Computed values

Q: What does DFT-PBEsol give for InBi in P4/nmm?
A: The DOS within ~0.2 eV of E_F is 0.283 states/eV per atom, the Hill shear modulus is 19.80 GPa, the VRH Young's modulus is 51.18 GPa, the elastic stiffness constant C11 is 66.52 GPa, the elastic stiffness constant C12 is 41.22 GPa and the elastic stiffness constant C13 is 30.64 GPa.

Q: What does SCAN give for Ge2AsScO5 in P3m1, no. 156 (with the lattice vectors of Ge2SbScO5)?
A: The DOS within ~0.2 eV of E_F is 0.272 states/eV per atom.

Task: estimate the DFT-PBEsol result for Nb2WMo in Pmm2, no. 25 (-1% (001) biaxial strain).
Answer: DOS within ~0.2 eV of E_F 0.591 states/eV per atom

Task: estimate the DFT-PBEsol result for NiAs-type TiS ([0001] axis strained uniaxially by -0.8%).
Answer: DOS within ~0.2 eV of E_F 0.582 states/eV per atom, strain energy 0.929 meV per atom and uniaxial stress σ (positive in tension) -2.029 GPa

Task: estimate the DFT (r2SCAN) result for TiMo7 in C2/m (-2% uniaxial strain along [001]).
Answer: DOS within ~0.2 eV of E_F 0.475 states/eV per atom and uniaxial stress σ (positive in tension) -5.207 GPa

Task: estimate the DFT-PBE result for Zr4VC5 in R-3m, no. 166 (+1.5% (0001) biaxial strain).
Answer: DOS within ~0.2 eV of E_F 0.322 states/eV per atom

Q: What does DFT (r2SCAN) give for IrNi2Cu2Al5 in Cm (-1% biaxial strain in the (001) plane)?
A: The DOS within ~0.2 eV of E_F is 0.344 states/eV per atom.

Task: estimate the PBE+SOC result for In in Fm-3m.
Answer: DOS within ~0.2 eV of E_F 0.461 states/eV per atom and ⟨v_F⟩ 14.09 10⁵ m/s

Task: estimate the DFT-PBEsol result for NbMoSi4 in Cmmm.
Answer: DOS within ~0.2 eV of E_F 0.291 states/eV per atom

Q: What does revPBE give for TiWGe in P-62m (+1% biaxial strain in the (11-20) plane)?
A: The DOS within ~0.2 eV of E_F is 0.868 states/eV per atom.

Q: What does DFT (r2SCAN) give for CuIn4 in C2/m, no. 12 (remark: doubtful: it relaxed to a cell whose proportions differ from the given one's by over 8%)?
A: The DOS within ~0.2 eV of E_F is 0.400 states/eV per atom.

Q: What does DFT-PBEsol give for TiRh in P4/nmm, no. 129?
A: The DOS within ~0.2 eV of E_F is 1.162 states/eV per atom and the ⟨v_F⟩ is 2.990 10⁵ m/s.

Q: What does DFT-PBE give for CoNiAl2 in Pm, no. 6 (+1.6% (001) biaxial strain)?
A: The DOS within ~0.2 eV of E_F is 0.643 states/eV per atom, the spin polarization P close to the Fermi level is -15.58 % and the largest atomic spin magnetic moment is 0.528 μ_B.

Task: estimate the MS2 result for InBP2 in P3m1, no. 156.
Answer: DOS within ~0.2 eV of E_F 0.068 states/eV per atom

Task: estimate the LAK result for Li2Sn in Fm-3m.
Answer: DOS within ~0.2 eV of E_F 0.644 states/eV per atom, ⟨v_F⟩ 6.689 10⁵ m/s, Drude plasma energy ħω_p averaged over directions 5.709 eV and product of resistivity and electron mean free path, averaged over directions 10.76 10⁻¹⁶ Ω m²

Q: What does PW91 give for HfZrCN in R3m, no. 160 (-2% (0001) biaxial strain) (remark: doubtful: the k-mesh, or the interpolation on it, may be too coarse)?
A: The DOS within ~0.2 eV of E_F is 0.246 states/eV per atom and the ⟨v_F⟩ is 8.353 10⁵ m/s.

Task: estimate the DFT-PBEsol result for HfMoN2 in P-6m2 (+2.25% shear strain between [11-20] and [0001]).
Answer: DOS within ~0.2 eV of E_F 0.280 states/eV per atom, ⟨v_F⟩ 2.486 10⁵ m/s, strain energy 3.315 meV per atom and shearing stress (τ) 4.391 GPa

Task: estimate the DFT (r2SCAN) result for CsRbAgAuCl6 in F-43m, no. 216.
Answer: DOS within ~0.2 eV of E_F 0.232 states/eV per atom

Q: What does rVV10 give for ZrTaWN3 in P3m1, no. 156 (under 10 GPa pressure)?
A: The DOS within ~0.2 eV of E_F is 0.432 states/eV per atom.

Q: What does DFT-PBE give for D022-TiGa3 in I4/mmm, no. 139 (+1.6% (100) biaxial strain, out-of-plane dimension fixed)?
A: The DOS within ~0.2 eV of E_F is 0.358 states/eV per atom, the ⟨v_F⟩ is 5.556 10⁵ m/s, the strain energy is 5.582 meV per atom and the average in-plane normal stress (+ tensile, − compressive) is 3.295 GPa.

Task: estimate the DFT (r2SCAN) result for NbMo3 in Pm-3n, no. 223.
Answer: DOS within ~0.2 eV of E_F 0.681 states/eV per atom

Task: estimate the RPBE result for Ag3Cu3Al2 in Pmm2.
Answer: DOS within ~0.2 eV of E_F 0.315 states/eV per atom

Q: What does DFT-PBEsol give for TiMoN2 in P-6m2, no. 187 ([1-100] axis strained uniaxially by -2.4%)?
A: The DOS within ~0.2 eV of E_F is 0.554 states/eV per atom and the ⟨v_F⟩ is 2.544 10⁵ m/s.

Q: What does rSCAN give for PtFe3 in P4/mmm, no. 123 (with the lattice vectors of MnFe3)?
A: The DOS within ~0.2 eV of E_F is 0.545 states/eV per atom, the ⟨v_F⟩ is 3.744 10⁵ m/s, the spin polarization P close to the Fermi level is -61.73 % and the largest atomic spin magnetic moment is 2.840 μ_B.
In experiments on unstrained PtFe3 (Cu3Au type, Pm-3m), the ordered moment is 2.7 μB (for Fe, 4.2 K, atomically ordered).